DFT results

According to r2SCAN meta-GGA, La₃FeGa₃Ge₂ in P-62m has a formation energy from the elements of -0.64 eV per atom.
At the r2SCAN+U level, Rb₂Li₂CoO₄ in P-1 shows a formation energy from the elements of -1.62 eV per atom.
According to r2SCAN+rVV10, TeSe₂ in R-3m has a formation energy from the elements of 0.04 eV per atom.
According to r2SCAN meta-GGA, ScMgRh₄Ga₂ in P4/mmm has a formation energy from the elements of -0.90 eV per atom.
At the r2SCAN meta-GGA level, Li₂RuTeO₆ in Pnn2 shows a formation energy from the elements of -1.51 eV per atom.
According to r2SCAN meta-GGA, HfMoN₂ in Pnma has a formation energy from the elements of -1.26 eV per atom.
At the r2SCAN meta-GGA level, Ho₂CuB₄O₁₀ in P2₁/c shows a formation energy from the elements of -2.87 eV per atom.
At the r2SCAN+rVV10 level, K₂TiSeS₂ in Cmcm shows a formation energy from the elements of -1.57 eV per atom.
At the r2SCAN meta-GGA level, CuSc₂SbO₆ in R3 shows a formation energy from the elements of -2.48 eV per atom.
At the r2SCAN+U+rVV10 level, KMoBr₆ in C2/c shows a formation energy from the elements of -0.86 eV per atom.
According to r2SCAN+rVV10, C₁₃H₂₀ClGaN₂O₂ in P-1 has a formation energy from the elements of -0.28 eV per atom.
According to r2SCAN meta-GGA, Ti₃Nb₂Rh₂ in I4/mmm has a formation energy from the elements of -0.50 eV per atom.
According to r2SCAN meta-GGA, Y₃Rh₄Ge₄ in Immm has a formation energy from the elements of -0.98 eV per atom.
According to r2SCAN+U, Na₃Ni₂PdO₆ in C2/m has a formation energy from the elements of -1.33 eV per atom.
According to r2SCAN meta-GGA, K₂LiPu₃O₁₂ in R-3m has a formation energy from the elements of -2.33 eV per atom.
According to r2SCAN meta-GGA, V₃Mo₃Ru in P2₁/m has a formation energy from the elements of -0.18 eV per atom.